compound	case	theory	outward normal displacement of C at t = 36.93 fs [Å]	outward normal displacement of C at t = 47.67 fs [Å]
free-standing single-layer graphene	recoil ejection of C from the surface, single trajectory, 21.82 eV recoil of the topmost C atom along the outward surface normal, 3 C–C bonds to the substrate, cell area 3.91 nm², T = 0 K	r²SCAN molecular dynamics	3.54	4.08